Relaxed structures from a DFT study of a Si dangling bond (backed by three O) near the interface of SiO2 on Si0.5Ge0.5(001) strained to Si

They can include metastable forms and reference structures, such as a clean host or a free molecule. Learned potentials proposed many of the starting structures, and made any amorphous part.

A reaction's end (Ge44H8O70Si89), relaxed in HSE06:
211
Lattice="10.8886 0 0 0 10.8886 0 0.5626 0.159 30.5215" pbc="T T T"
O 2.906 8.166 0.151
O 8.405 2.691 0.285
Si 4.413 4.183 0.632
Si 1.723 7.101 0.596
Si 1.323 1.203 0.682
Si 3.988 9.309 0.665
Si 7.314 1.559 0.774
Si 7.523 7.348 0.803
Si 9.147 9.114 0.773
Si 9.473 3.798 0.872
Si 2.821 5.413 1.886
Ge 5.73 2.81 2.042
Si 8.333 5.498 2.033
Ge 0.158 8.239 1.971
Ge 5.646 8.214 1.992
Si 2.82 10.866 2.003
Si 8.287 10.83 2.138
Ge 0.137 2.614 2.171
Ge 4.219 6.76 3.34
Ge 4.226 1.392 3.353
Si 1.556 4.078 3.394
Ge 9.737 6.801 3.446
Si 1.51 9.551 3.443
Si 7.031 4.156 3.487
Si 6.899 9.559 3.51
Ge 9.64 1.269 3.571
Si 2.907 2.768 4.794
Si 2.89 8.177 4.761
Si 8.328 8.198 4.81
Si 8.335 2.765 4.864
Ge 0.192 5.389 4.855
Ge 5.571 5.426 4.853
Ge 0.162 10.807 4.94
Ge 5.537 10.905 4.877
Ge 1.567 1.384 6.231
Ge 1.585 6.81 6.225
Ge 6.992 6.824 6.233
Si 4.167 9.514 6.229
Ge 6.977 1.393 6.255
Si 4.207 4.079 6.252
Si 9.678 4.068 6.264
Si 9.629 9.486 6.288
Si 8.317 5.406 7.627
Ge 0.164 8.164 7.65
Ge 5.591 8.215 7.639
Si 2.853 10.853 7.636
Ge 0.173 2.743 7.67
Ge 5.6 2.77 7.668
Si 2.885 5.419 7.654
Si 8.302 10.865 7.652
Ge 4.195 1.355 9.024
Ge 9.662 6.764 9.04
Ge 9.646 1.35 9.072
Si 1.561 4.079 9.062
Si 7.001 4.095 9.066
Ge 4.218 6.81 9.067
Si 1.525 9.526 9.053
Si 6.963 9.548 9.06
Si 8.311 8.168 10.398
Si 2.9 2.744 10.45
Si 8.317 2.755 10.478
Ge 5.618 5.418 10.475
Ge 11.046 5.381 10.461
Si 2.865 8.209 10.458
Ge 11.037 10.84 10.48
Ge 5.566 10.889 10.455
Si 9.607 9.478 11.818
Ge 1.575 1.354 11.856
Ge 6.926 1.402 11.883
Si 4.232 4.072 11.867
Si 9.673 4.065 11.888
Ge 1.552 6.779 11.854
Ge 7.019 6.814 11.873
Si 4.178 9.571 11.861
Ge 10.966 8.116 13.216
Ge 5.593 8.242 13.202
Si 8.232 10.796 13.174
Ge 11.081 2.724 13.263
Si 2.924 5.409 13.257
Si 8.351 5.413 13.288
Si 2.875 10.884 13.326
Ge 5.568 2.794 13.375
Ge 9.619 1.24 14.499
Ge 4.277 6.846 14.63
Si 1.47 9.442 14.561
Si 1.604 4.071 14.651
Si 7.029 4.146 14.74
Si 6.925 9.533 14.67
Ge 4.179 1.394 14.825
Ge 9.647 6.776 14.764
Si 10.941 10.712 15.864
Si 8.386 2.653 15.951
Si 2.811 8.163 15.972
Ge 11.14 5.379 16.084
Ge 5.826 5.703 16.123
Si 8.262 8.224 16.085
Si 3.023 2.989 16.222
Ge 5.631 10.884 16.169
O 1.078 0.87 16.592
Si 10.085 3.601 17.233
Si 7.331 1.163 17.407
Si 4.237 4.593 17.358
Si 1.836 6.572 17.396
Si 3.992 9.603 17.351
Si 9.44 9.74 17.363
Si 0.806 1.994 17.723
O 2.296 2.647 17.706
Ge 6.948 7.167 17.787
O 3.075 5.627 17.904
O 8.424 10.925 17.899
H 3.081 10.556 18.04
O 5.029 3.969 18.636
H 9.638 4.008 18.577
O 6.827 2.014 18.703
O 1.109 7.192 18.713
O 10.002 8.943 18.684
Si 5.337 8.547 18.885
O 11.23 1.21 19.058
Si 6.332 3.393 19.386
O 7.551 4.47 19.448
Si 10.644 7.661 19.447
O 9.601 6.409 19.488
Si 8.023 6.019 19.677
O 5.949 9.821 19.741
O 4.718 7.528 20.017
Si 10.932 1.216 20.639
O 5.855 3.065 20.876
O 11.056 8.139 20.935
O 9.343 1.145 20.993
O 0.667 2.577 21.207
Si 5.657 10.369 21.241
O 4.668 0.75 21.307
O 7.762 6.321 21.266
O 0.723 10.765 21.262
O 3.265 2.919 21.495
Si 4.545 7.646 21.624
Si 4.726 2.308 21.736
O 1.615 4.925 21.885
Si 10.957 9.428 21.901
O 7.059 10.844 21.858
O 3.021 7.255 21.986
Si 8.609 0.235 22.126
Si 1.805 3.312 22.069
O 4.941 9.16 22.057
O 9.383 9.706 22.171
O 5.497 6.622 22.416
Si 6.991 6.086 22.678
Si 2.321 6.05 22.802
O 6.972 4.527 23.127
O 5.204 2.508 23.27
O 0.814 9.144 23.303
O 8.744 0.977 23.546
O 1.585 2.797 23.583
O 3.466 5.256 23.618
O 1.285 6.638 23.88
O 7.604 6.933 23.913
Si 6.191 3.487 24.102
H 1.986 3.271 24.317
Si 0.609 7.993 24.422
O 9.942 7.717 24.612
O 7.202 2.561 24.949
Si 8.109 1.226 25.001
O 5.322 4.352 25.158
Si 3.919 5.137 25.151
Si 8.548 7.211 25.194
H 2.272 10.963 25.303
O 7.229 10.813 25.431
O 2.731 4.25 25.817
O 4.063 6.595 25.812
O 1.23 8.444 25.82
O 9.348 1.491 26.004
O 8.762 5.832 26.029
O 2.696 10.629 26.094
O 7.977 8.377 26.169
O 5.466 8.844 26.22
Si 6.906 9.57 26.427
O 0.788 2.702 26.699
Si 4.539 7.698 26.901
Si 2.03 9.373 26.869
Si 2.065 3.59 27.132
Si 10.173 2.257 27.155
O 9.38 3.636 27.51
Si 9.002 5.219 27.509
O 3.229 8.454 27.489
O 3.194 2.676 27.826
O 5.366 4.183 27.931
O 6.947 10.201 27.923
O 5.381 6.866 28.023
O 0.984 9.874 28.001
O 1.655 4.785 28.122
O 10.225 6.049 28.205
O 5.445 1.492 28.318
O 7.632 5.435 28.333
H 3.1 0.464 28.422
O 10.348 1.176 28.356
Si 4.63 2.866 28.536
Si 6.046 5.502 28.601
H 3.205 10.823 28.928
Si 6.23 0.255 29.024
Si 0.616 5.559 29.078
Si 11.001 10.742 29.051
O 9.891 9.758 29.716
O 1.45 6.746 29.791
H 7.784 7.276 29.896
O 5.238 10.206 29.897
O 7.338 0.941 29.97
O 4.429 3.196 30.109
H 2.49 2.268 30.233
O 10.934 4.521 30.161
O 5.779 5.429 30.205
O 0.97 0.316 30.338
